{"compound": "InP", "space_group": "F-43m", "system": "interstitial H at the P core of the 30° Shockley partial, Burgers vector 1/6⟨112⟩, line along ⟨110⟩, glide plane (111), core structure: glide set, with its core atoms paired along the line, one defect per 16.7 Å of line", "method": "r²SCAN", "distance between H and its closest neighboring atom at the core, charge -1 [Å]": 1.42, "Löwdin atomic charge of H at the dislocation core (defect charge state -1) [e]": 0.04, "distance from the dislocation core center to the most stable site, q = -1 [Å]": 0.8, "percentage excess in Voronoi volume, in the pristine core, at its preferred site in charge state -1 [%]": 0.7}